DFT results

PET-OMAD-S (machine-learned potential) run on Hf4Ti4BiAsSb2 in Amm2 finished: formation energy = -0.53 eV/atom
r²SCAN run on V2SnPtS8 in #156 (remark: doubtful: it includes the strain energy of another functional's geometry) finished: formation energy = -0.70 eV/atom